compound; symmetry; system; functional; remark; substitution energy [eV]
HfZrTa2Te8; P-3m1; I substituting for Te (site 1 of 4), 1 in 24; optB88-vdW; doubtful: it includes the strain energy of another functional's geometry; -0.46
Ga3AlP4; C2221; In substituting for Ga (site 1 of 2), 1 in 12; r2SCAN+rVV10; doubtful: it includes the strain energy of another functional's geometry; 0.45
Ti4Zr2C5; C2/m; Nb atom occupying a Zr lattice site, 1 in 6; PBEsol; -; 0.68
La6In2NO; Fm-3m; Sn atom occupying an In lattice site, 1 in 8; PBEsol; doubtful; -0.78
Nb2TiMoC4; I-4m2; Ag atom occupying a Mo lattice site, 1 in 4; PBEsol; -; 5.01
In4Ga4P3As5; P3m1; Sn atom occupying a P lattice site (next to 3 Ga and 1 In), 1 in 9; r2SCAN+D3(BJ)-ATM; -; 1.44
MnTe2; Cmcm; Nb atom occupying a Mn lattice site, 1 in 8; MS0; doubtful: it includes the strain energy of another functional's geometry; 0.15
W3Se2Te4; P-6m2; Br atom occupying a Se lattice site, 1 in 8; r2SCAN+rVV10; -; 1.25
HfZr2S6; R-3; Nb atom occupying a Hf lattice site, 1 in 4; HSE06+D3(BJ); doubtful: it includes the strain energy of another functional's geometry; 2.79
A15 Nb3Al; Pm-3n; Pb substituting for Al, 1 in 8; SevenNet-0 (machine-learned potential); -; 1.24
Mo4GaSe8; F-43m; Zn substituting for Ga, 1 in 4; r2SCAN+rVV10; -; 0.28
La2Te5; P2_1/m; Se atom occupying a Te lattice site (site 5 of 5), 1 in 20; r2SCAN+D4; doubtful: it includes the strain energy of another functional's geometry; 0.14
BeHgZn2S4; R3m; Cd substituting for Zn (site 2 of 2), 1 in 8; r2SCAN; -; 0.58
Ca3ZnAl3Sn2; P31m; Sb atom occupying a Sn lattice site, 1 in 12; PET-MAD-S 1.6 (machine-learned potential); -; -0.56
SrIr2B2; Fddd; C atom occupying a B lattice site, 1 in 12; rev-vdW-DF2; doubtful: it includes the strain energy of another functional's geometry; 1.56
FeAl3; P4_2/mnm; Ru atom occupying a Fe lattice site, 1 in 8; MS2; -; -0.65
PdAu6; P4/mmm; Cd substituting for Au (10-fold site), 1 in 24; PBEsol; -; -0.76
NaHgPbSb; F-43m; Se atom occupying a Sb lattice site, 1 in 8; OFR2; -; -0.56
LaNiAl; P2_1/c; Ga atom occupying an Al lattice site, 1 in 8; PET-OMAD-S (machine-learned potential); -; -0.31
InAlAsSb; R3m; Ge atom occupying an Al lattice site, 1 in 7; WC; doubtful: it includes the strain energy of another functional's geometry; 1.26
In3Al3P5Sb; P3m1; Ge atom occupying an Al lattice site (site 2 of 3), 1 in 12; r2SCAN+SOC; doubtful: it includes the strain energy of another functional's geometry; 1.86
La2Ir3PdAl4; P-4m2; Au substituting for Pd, 1 in 4; PBEsol; -; 0.61
ordered Pt2Ge0.2Si0.8; P-1; Ga atom occupying a Si lattice site (site 2 of 2), 1 in 8; r2SCAN; -; 0.30
Cu2Al2STe3; C2; P substituting for S, 1 in 4; MACE-MPA-0 (machine-learned potential); -; 0.94